DFT results

SiO$_{2}$ film on the Si(110) substrate, Si atom (bonded to 2 O at 1.61 to 1.62 Å and 2 Si at 2.30 to 2.33 Å; bonded to the added O; 1.1 Å into the Si from the interface) at interstitial O (charge 0; 0.7 Å into the Si from the interface) in a stack by r2SCAN ΔSCF on HSE06 geometries (remark: atoms' shifts narrowly missed their lab check; one small model of the interface; the frozen core made Si's shifts 12% too large in test molecules) -> Si 2p core-level shift (CLS) referenced to the same atom in the defect-free cell 0.49 eV
AuAl2 (Fm-3m), Sc on Au's site by r2SCAN meta-GGA -> Bader charge on Sc 1.52 e, Sc site moment, m(Sc) 0 μB, defect relaxation volume 0.9 Å^3, nearest Sc–Al separation 2.82 Å, nearest Sc–Au separation 2.92 Å
cluster of 6 In atoms on Si(111) with each top Si atom bonded to one CH$_{3}$, lowest-energy isomer identified, without surface reaction by HSE06+D3(BJ)//r2SCAN+rVV10 (remark: the same calculation in r2SCAN+rVV10 missed its lab check) -> binding energy per atom relative to isolated adatoms (positive = bound) 1.27 eV, energy released per atom on forming the adsorbed cluster from free gas-phase atoms (positive if exothermic) 1.65 eV, fragmentation energy into adsorbed clusters of 4 and 2 atoms 2.17 eV
S substituted on the Cu sublattice at the Al-terminated θ-CuAl$_{2}$(001) ‖ N-terminated WC-type TaN(0001) coincidence interface, energetically preferred site, 1.08 nm² of interface per solute atom, 3:15 surface cells matched at 15°, mismatch strain of 0.1% and -3.7% taken up by TaN by r2SCAN meta-GGA (remark: an idealized interface, with no sites tried inside the TaN) -> nearest Cu neighbor distance of the S solute 2.29 Å, nearest Al neighbor distance of the S solute 2.36 Å, nearest N neighbor distance of the S solute 3.00 Å, V$_{Vor}$(S solute) 17.3 Å^3
amorphous indium gallium oxide with an atomic In:Ga ratio of 1:2, Ga atom (neighbours O at 1.83, 1.91 and 2.02 Å; H at 1.55 Å; nearest metal Ga at 2.92 Å; 1.55 Å from the defect) at an O vacancy holding two H (charge 0; as two H on metals; the missing O was bonded to 3 Ga; nearest metals Ga at 1.9 Å, Ga at 2.3 Å, Ga at 2.7 Å, Ga at 3.0 Å and Ga at 3.3 Å) by HSE06 on r2SCAN geometries (remark: such values missed their lab check; a learned potential made the glass; includes a lasting rearrangement of the glass) -> ⁷¹Ga NMR quadrupolar coupling parameter C_Q -38.8 MHz, quadrupolar asymmetry 0.60
polar Pca2₁ HfO$_{2}$ containing Gd on 6.25% of cation sites together with compensating O-site vacancies on 1.56% of O sites, (001) film, -1% biaxial strain, Hf$_{30}$Gd$_{2}$O$_{63}$ SQS cell, homogeneous polarization switching via the tetragonal phase by r2SCAN+rVV10 (remark: this method missed its lab check; the tetragonal structure is distorted; real films switch at far lower fields) -> E$_{c}$ (intrinsic, max. path slope, forward) 19.5 MV/cm, backward intrinsic coercive field (maximum-slope estimate from the switching path) 10.5 MV/cm
the 180° domain wall on (11-20) in R3c LiNbO3, the Y wall, at -1% biaxial strain across the polar axis by HSE06 on r2SCAN+rVV10 geometries (remark: not checked against measurements) -> computed E$_{gap}$ (of a single domain, on the supercell's k-mesh) 5.02 eV, computed E$_{gap}$ (with the walls, on the supercell's k-mesh) 4.54 eV, VBM position relative to the single-domain VBM 0.08 eV, conduction band edge energy referenced to the single-domain conduction band edge -0.40 eV
BAs (F-43m) with Si on 3.12% of the As sites (1.1×10²¹ cm⁻³), periodic array of neutral dopants, at the undoped r2SCAN lattice, no spin-orbit coupling by LAK on r2SCAN geometries (remark: not checked against measurements) -> valence-band shift ΔE$_{v}$ relative to the undoped crystal, aligned at the host cores 0.121 eV, spectral weight retained by the valence band edge 98 %, VBM weight on Si 2.6 %, change in CBM energy due to doping, with the host atom cores as reference 0.070 eV, conduction-band-edge spectral weight after doping 99 %, atom-projected weight of Si at the conduction band edge E$_{C}$ 1.0 %